r²SCAN+rVV10 run on Ge(100) (2×1) reconstructed surface with every dimer atom capped by one H, RuO4 adsorbed, A = 1.28 nm² per cell (remark: an electron probably moves on adsorption) finished: d(O_ads–Ge_surf), shortest = 3.01 Å